r²SCAN gives a Ge vacancy near the relaxed Si₀.₂₅Ge₀.₇₅(001)/SiO₂ interface (9.0 Å into Si₀.₂₅Ge₀.₇₅ from interface 2, local environment 3 Ge + 1 Si) (remark: one site in one model; a nearby site is lower; a lower state of another sort isn't counted; the same calculation in HSE06 missed its lab check) an ε(0/-1) − E_VBM, Si₀.₂₅Ge₀.₇₅ of 0.01 eV.